intermetallic Ag2ZnGa (Imm2) by DFT (r2SCAN) → incompressibility 96 GPa
BaSr2GaO4F (I4/mcm) by DFT (r2SCAN) → incompressibility 96 GPa
yttrium ruthenium aluminum carbide YRu2AlC (Cmcm) by DFT (r2SCAN) → incompressibility 163 GPa
copper niobium vanadium selenide Cu6NbVSe8 (P-42m) by DFT (r2SCAN) → incompressibility 39 GPa
BaNiAuSn2 (P4/nmm) by DFT (r2SCAN) → incompressibility 72 GPa
gadolinium rhenium oxide Gd2ReO5 (P4/n) by DFT (r2SCAN) → incompressibility 145 GPa
calcium palladium phosphide Ca4Pd5P5 (Cmcm) by DFT (r2SCAN) → incompressibility 100 GPa
Y2SbTe (P4/mmm) by r2SCAN+rVV10 → incompressibility 68 GPa
intermetallic Sr2Rh4GaSn3 (P-4m2) by DFT (r2SCAN) → incompressibility 101 GPa
C9H10Br3NO (P-1) by r2SCAN+rVV10 → incompressibility 14 GPa
La2FeGa2Ge4 (I4/mmm) by DFT (r2SCAN) → incompressibility 76 GPa
calcium palladium aluminum silicide CaPdAlSi2 (I-4m2) by DFT (r2SCAN) → incompressibility 102 GPa